Computed values

formula & space group & functional & density of states within about 0.4 eV of the Fermi level [states/eV per atom] \\
\hline
CsF5Pd2 & C2/c, no. 15 & PBEsol & 0.523 \\